Simulation summary

HSE06 on r2SCAN geometries predicts that an O atom (bonded to 2 Ga and 1 Zn; 3.61 Å from the defect) at an O vacancy (charge 0; the missing O was bonded to 2 In and 2 Zn; nearest metals In at 1.7 Å, Zn at 2.1 Å, In at 2.2 Å, Zn at 2.6 Å and Ga at 3.2 Å) in amorphous phase of In-Ga-Zn-O with 3:1:1 cation stoichiometry (remark: such values missed their lab check; a learned potential made the glass) has an electric quadrupole coupling constant C_Q of the O-17 nucleus of 5.17 MHz.
LAK on r2SCAN geometries predicts that an O atom (bonded to 3 In and 1 Ga; 2.72 Å from the defect) at an O vacancy holding two H (charge 0; as two H on metals; the missing O was bonded to 1 In and 2 Ga; nearest metals Ga at 1.9 Å, Ga at 2.0 Å, In at 2.3 Å, In at 3.2 Å and Ga at 3.2 Å) in a-InGaO (In:Ga = 3:1) (remark: such values missed their lab check; a learned potential made the glass) has an electric quadrupole coupling constant C_Q of the O-17 nucleus of -2.78 MHz.